First-principles data

Crystal; Symmetry; System; Theory; Remark; Result
perovskite-structured CaTiO3; -; (111)-oriented film under -2% biaxial strain, space group P21/c, pseudocubic setting with a ≤ b ≤ c; r2SCAN+rVV10; "this method missed its lab check; r2SCAN+rVV10 missed a lab check of how strain shifts anatase's soft mode"; "soft-mode frequency (E ∥ a) 103 cm-1; wavenumber of the soft transverse optical phonon polarised along b 103 cm-1; c-axis soft-mode frequency 103 cm-1; Δε_soft/ε_ion along a 0.22; soft-mode fraction of the ionic dielectric constant along b 0.24; Δε_soft/ε_ion along c 0.24"
diffusion of the interstitial H in bulk rock-salt TiN; -; -; DFT (PBEsol); not checked against measurements; activation barrier for migration 0.29 eV
cubic ruthenium aluminide (RuAl); Pm-3m, no. 221; freestanding 0.84-nm-thick (110)-oriented thin film, 4-monolayer film, J ∥ [001], 300 K; RPBE on rescaled r2SCAN geometries; "not checked against measurements; functionals differ widely on its moments"; "ballistic conductance per unit width at E − EF = -0.2 eV 11.8 G₀/nm; ballistic conductance per unit width at E − EF = -0.1 eV 11.4 G₀/nm; ballistic conductance per unit width at E − EF = +0.1 eV 12.8 G₀/nm; ballistic conductance per unit width at E − EF = +0.2 eV 11.2 G₀/nm"
gas-phase ion-pair formation e⁻ + Ni(CO)2(PMe3) → Ni(CO)2⁻ + PMe3⁺ + e⁻; -; -; r2SCAN-D4//ωB97X-D3(BJ); "not checked against measurements; the double hybrid and the other functionals disagree"; 0 K thermochemical threshold energy 8.51 eV
O on B's site in free-standing monolayer h-BN; -; -; rev-vdW-DF2; "the same atoms are lower as another defect; depends on the cell's size; not checked against measurements"; E_f(q=0), references O2 gas and α-B 7.44 eV
reaction Mo(N(CH3)2)2* → Mo(CH3NCH2)(N(CH3)2)* + H* on Mo(321); -; -; r2SCAN+rVV10//rev-vdW-DF2; this method puts whole depositions too far uphill; reaction energy for separately adsorbed reactants and products -1.00 eV
an isolated pair of neutral Zn and Y atoms; -; lowest electronic state found, spin-unrestricted; scalar-relativistic Hartree-Fock; unlike r2SCAN's; 2M_S at R = 0.25 Å 1
c-CH(SiH2)CHCHCHCH adsorbed on the Si-terminated h-MoSi2(10-11) surface; -; -; rev-vdW-DF2; -; "net Bader charge of the adsorbate -1.20 e; change in work function due to adsorption of one adsorbate per 1.07 nm² -0.65 eV; upper end of the adsorbate's harmonic vibrational spectrum 3116 cm-1"
gas-phase dissociative electron attachment e⁻ + MoO(OMe) → Mo(OMe) + O⁻; -; -; PBE0-D3(BJ)//ωB97X-D3(BJ); not checked against measurements; 0 K thermochemical threshold energy 5.13 eV
SiI adsorbed on the Si-terminated C54-TiSi2(111) surface precovered with 17.6 Si atoms/nm²; -; slab cell with a surface area of 1.36 nm²; rev-vdW-DF2; "this method missed its lab check on clean surfaces; the surface itself rearranges; the layer rearranges into a lower form than its reference; the layer has a lower arrangement that the search missed; the search may have missed a lower arrangement of the layer"; "formation energy referenced to gas-phase SiH4, HI and H2 -1.93 eV; change in adsorbate binding energy from the clean surface (positive = weakened, negative = strengthened) -0.80 eV"
bare Si(001)-2×1 surface with one As atom buried just below the reaction site; -; reaction GeH4(g) → GeH3* + H* (dissociative adsorption) at the two atoms of one dimer (bare Si and bare Si), in-plane supercell area 2.36 nm²; transition-state theory on HSE06-D3(BJ)//r2SCAN+rVV10; "r2SCAN+rVV10 missed its lab check on barriers; its electronic state is in doubt"; "lg(k/s⁻¹), adsorbed state → TS, at 800 °C 10.2; lg(k/s⁻¹), adsorbed state → TS, at 1000 °C 10.6"
c-silicon; -; vanadium on a lattice site, charge 0, spin 1/2, about D2d symmetry, nucleus: Si with 4 Si at 2.36 Å, 5.94 Å from the atom with the most spin, mean of 4 alike; hybrid DFT (HSE06); "the ground state is unsure; sensitive to the k-mesh; the isotropic part lacks core polarization"; "smallest-magnitude principal value of the ²⁹Si hyperfine tensor 3.33 MHz; ²⁹Si principal hyperfine coupling constant (intermediate in magnitude) 3.54 MHz; ²⁹Si A-tensor eigenvalue of greatest magnitude 7.31 MHz"
bixbyite indium(III) oxide; Ia-3, no. 206; F_O-Va_In, charge -2, on the In site with 6 O at 2.18 Å, atom: F with 3 In at 2.15 to 2.35 Å and 2 O at 2.71 Å, part of the defect; DFT (r2SCAN); -; ground-state Bader charge of F -0.79 e
amorphous phase of In-Ga-Zn-O with 4:2:3 cation stoichiometry; -; "O atom (bonded to 2 In and 2 Zn; 3.24 Å from the defect) at an O vacancy holding one H (charge +1; as H on metal; the missing O was bonded to 1 In, 1 Ga and 1 Zn; nearest metals Ga at 1.9 Å, Zn at 2.3 Å, In at 2.6 Å, Zn at 3.0 Å and In at 3.5 Å)"; HSE06 on r2SCAN geometries; "such values missed their lab check; a learned potential made the glass"; ¹⁷O quadrupolar coupling constant C_Q -2.78 MHz
gas-phase reaction WF6 + cyclo[NHSiH2NHSiH2] → W(cyclo[NSiH2NHSiH2])F5 + HF; -; "second reactant: a molecular model of a silazane ring of two Si; surface modeled: silicon nitride"; CCSD(T)//ωB97X-D3(BJ); "not checked against measurements; a structure keeps a stray imaginary mode"; ΔH of reaction at 298 K 3.9 kJ mol⁻¹
2H-tungsten disulphide; P63/mmc, no. 194; point defect Y_W; r2SCAN+rVV10 with HSE06 band edges; "less sure for a partly filled d or f shell; the carriers may be the host's own; this method missed its lab check"; "(0/-) defect level above the top of the valence band 0.14 eV; (0/-) defect level below the bottom of the conduction band 1.44 eV; (-/2-) defect level above the top of the valence band 0.98 eV; (-/2-) defect level below the bottom of the conduction band 0.60 eV"